Calculated properties

r²SCAN run on Magnéli phase V9O17 (1-11), outermost layer O, subsurface 2 O and 2 V and, on the other side, outermost layer O, subsurface 2 O and V finished: mean surface excess energy per unit area = 1.14 J/m2, mean surface stress (f_xx + f_yy)/2 (tension positive) = 0.5 N/m